| formula | symmetry | system | functional | result |
|---|---|---|---|---|
| ordered In₀.₅Sc₀.₂₅Al₀.₂₅N | No. 8 | +2% uniaxial strain parallel to [100] | GW (G0W0@PBEsol) | calculated band gap 2.00 eV |
| AsNbO₄ | No. 33 | uniaxially strained by +2.4% along [001], zero transverse strain | GLLB-SC | mean electron effective mass 2.43 electron masses |